| Crystal | Space group | Functional | Volume per atom [Å^3/atom] |
|---|---|---|---|
| Ba₅In | P4/mmm | GGA-PBEsol | 51.2 |